Computed values

According to optB86b-vdW on r2SCAN geometries, interstitial Re in V2N (P-31m) (remark: not checked against measurements) has a Re defect formation energy (reference: elemental bulk Re) of 5.89 eV. At the DFT (r2SCAN) level, substitutional iridium on the silicon site in NiSi2 (Fm-3m, #225) (remark: not checked against measurements; may not be converged with the cell's size) shows an Ir impurity formation energy, referenced to bulk Ir and bulk Si of -0.99 eV. According to DFT (r2SCAN), substitutional beryllium on the silicon site in TiSi2 (Fddd, #70) (remark: not checked against measurements) has a Be impurity formation energy, referenced to bulk Be and bulk Si of 1.10 eV. According to DFT (r2SCAN), substitutional platinum on the silicon site in Mo3Si (Pm-3n, #223) (remark: not checked against measurements) has a Pt impurity formation energy, referenced to bulk Pt and bulk Si of 0.85 eV. According to PBEsol on r2SCAN geometries, an extra Mo atom in amorphous Ge2As3Se5 (charge +4, Fermi level at mid-gap, mean over cells' lowest sites) (remark: not checked against measurements; a learned potential made the glass; charge or spin leaves the guest in some cells; the guest binds to a flaw of the glass in some cells) has a formation energy in the Mo-rich limit (bulk Mo reference) of 3.25 eV and an incorporation energy relative to an isolated Mo atom of -3.87 eV. According to r2SCAN+rVV10 on rescaled r2SCAN geometries, S at a vacancy trap on the Al sublattice of Al3Nb (I4/mmm, #139) (symmetry-distinct Al site of lowest energy, 4 S–Nb and 8 S–Al contacts, vacancy creation included, S via conversion of H2S to H2, elemental Al reservoir) (remark: not checked against measurements) has an energy of solution ΔE_sol (ZPE not included) of 1.85 eV and a solution energy including r2SCAN zero-point energy of 1.76 eV. According to r2SCAN+rVV10 on r2SCAN geometries, interstitial Fe in organosilicate glass (SiCOH) with a CH3/Si ratio of 2/3 (net charge +2, Fermi energy at midgap, cell average over ground-state sites) (remark: not checked against measurements; the glass is a bond-switching model) has a formation energy in the Fe-rich limit (bulk Fe reference) of 4.00 eV and an incorporation energy relative to an isolated Fe atom of -0.89 eV. At the HSE06 on r2SCAN geometries level, interstitial Mo in densified vitreous SiO2 (net charge +1, Fermi energy at midgap, cell average over ground-state sites) (remark: not checked against measurements; the glass is a bond-switching model) shows an incorporation energy relative to an isolated Mo atom of -1.44 eV. According to DD-PBE0 on r2SCAN geometries, an added Rh atom in a-ZrO2 (net charge 0, mean of per-cell minimum-energy sites) (remark: not checked against measurements; a learned potential made the glass) has an incorporation energy relative to an isolated Rh atom of -2.44 eV. According to RPBE on r2SCAN geometries, Ti on Ir's site in IrO2 (P42/mnm) (remark: not checked against measurements) has a Ti impurity formation energy, referenced to bulk Ti and bulk Ir of -6.35 eV. According to RPBE on r2SCAN geometries, substitutional gallium on the nitrogen site in AlTiN2 (I41/amd, #141) (atomically ordered alloy) (remark: not checked against measurements) has a Ga impurity formation energy, referenced to bulk Ga and N2 of 8.59 eV. According to optB86b-vdW on r2SCAN geometries, substitutional chromium on the platinum site in Al2Pt (Fm-3m, #225) (remark: not checked against measurements) has a Cr impurity formation energy, referenced to bulk Cr and bulk Pt of 4.17 eV. At the PBEsol on r2SCAN geometries level, substitutional silver on the silicon site in IrSi (Pnma, #62) (remark: not checked against measurements) shows an Ag impurity formation energy, referenced to bulk Ag and bulk Si of 3.49 eV. At the optB86b-vdW on r2SCAN geometries level, osmium in an interstitial position in Ti3SiC2 (P63/mmc, #194) (remark: not checked against measurements) shows an Os defect formation energy (reference: elemental bulk Os) of 1.29 eV. According to PBEsol on r2SCAN geometries, substitutional vanadium on the molybdenum site in MoN (Pnma, #62) (rich limits from the elemental reference phases or the onset of spontaneous vacancy formation, neglecting secondary compound phases) (remark: not checked against measurements; the perfect host can distort, which makes this less sure) has a solution energy of V under Mo-rich conditions, relative to bulk V of -1.25 eV and a solution energy of V under N-rich conditions, relative to bulk V of -2.32 eV. At the PBEsol on r2SCAN geometries level, substitutional sodium on the tantalum site in TaN (P-6m2, #187) (rich limits from the elemental reference phases or the onset of spontaneous vacancy formation, neglecting secondary compound phases) (remark: not checked against measurements; a structure wasn't relaxed in its final electronic state) shows a solution energy of Na under Ta-rich conditions, relative to bulk Na of 3.98 eV and a solution energy of Na under N-rich conditions, relative to bulk Na of 1.32 eV.